Calculated properties

At the HSE level, CaDy2ThS6 (P21/m) (remark: 4f levels left out) shows a calculated band gap of 1.6 eV.

At the r²SCAN level, Li4SiTeS3 (Pnma) shows an energy of formation of -1.2 eV/atom.

According to vdW-DF3-opt2, CsSbO3 (R-3) has a volume of 19 Å³/atom.

At the the study of doping limits (r2SCAN, against HSE06's band edges) level, rock-salt lithium hydride shows a n-type doping limit below the conduction-band bottom of -0.05 eV and a p-type doping limit above the valence-band top of 1.97 eV.

According to RPBE against the same mixture, NbPS (Immm) (compare: mixture) has an energy in RPBE above the mixture of its competing phases of 76 meV per atom.

At the r²SCAN level, BaZn4O5 (Cmmm) shows a binding energy of a hydrogen-like donor of 7.22 meV, an orbital radius of a hydrogen-like donor of 39.1 Å and a static permittivity that screens a point charge of 26.5.

At the r²SCAN level, NaInW2O8 (P2/c) shows a net moment of 0.0 μB/atom.

According to r2SCAN+rVV10, ordered Rb0.25K0.75S (P-3m1) has a net moment of 0.0 μB/atom.